Within DFT (r2SCAN), interstitial hydrogen in Zr32N43 in P-1 is found to have a single-atom hydrogen binding energy in the host of 2.04 eV, a relaxation volume of one H interstitial of 2.9 Å^3 and a net cell magnetic moment change ΔM for one added H atom of 0.00 Bohr magnetons.
Ge3Si in P3m1 was studied in the study of doping limits (r2SCAN, against HSE06's band edges), where its Fermi-level limit for hole doping, measured upward from the top of the valence band equals -1.68 eV and its depth of the n-type pinning level below the bottom of the conduction band equals -0.64 eV.
Cs5AuSe2 in I4/mcm was studied in r2SCAN+rVV10, where its atomic volume equals 40.4 Å3/atom.
Within hybrid DFT (HSE06), KInTe2 in R-3m is found to have a calculated direct band gap of 1.33 eV and a calculated E_g (with SOC) of 0.79 eV.